Calculated properties

Compound  Symmetry  Method  Elastic stiffness constant C44 [GPa]  Polycrystalline Poisson's ratio ν (Hill average)  Longitudinal sound velocity v_l (polycrystalline) [km s⁻¹]  Transverse elastic wave velocity in the polycrystal [km s⁻¹]  Elastic Debye temperature θ_D [K]
Cd4SnS5  I4/mmm, no. 139  PET-OMAD-S (machine-learned potential)  25.78  0.309  4.394  2.312  281.6
CaRuNiGa2  I-4m2, no. 119  SevenNet-l3i5 (machine-learned potential)  22.05  0.382  4.292  1.878  240.2
Y3Ni2Au  P4/mmm, no. 123  PET-OMat-S (machine-learned potential)  31.28  0.329  4.055  2.049  249.4
AgCd2AlS4  I-42m, no. 121  PET-MAD-S 1.6 (machine-learned potential)  26.15  0.365  4.470  2.060  242.1